crystal  symmetry  theory  static εr
ordered Al0.5In0.5NbO4  Cm  PBEsol  16